{"formula": "silanol-terminated SiO2 (α-cristobalite, (101) face) with 4.9 single ≡Si–OH sites per nm²", "case": "Ge atom (bonded to 2 H, and to O of the surface) of intact adsorbed GeH2, at a coverage of 0.61/nm²", "xc": "PBEsol ΔSCF on r²SCAN+rVV10 geometries", "remark": "not checked against measurements; a 3p hole stands in for the 3d one; at best metastable, as a reacted form is lower", "shift in Ge 3d5/2 core ionisation energy relative to germanium attached to 2 H in GeH2 gas [eV]": -1.84}